Calculations on tetragonal LaO₄V with r2SCAN yield a depth of the in-gap state of the self-trapped hole of 0.99 eV, an energy gain upon hole self-trapping of 0.40 eV and a STH level depth on oxygen of 0.99 eV.
With r2SCAN+rVV10, we obtain for BCsF₄ (Pnma, #62) a depth of the in-gap state of the self-trapped hole of 4.84 eV and an energy gain upon hole self-trapping of 1.854 eV.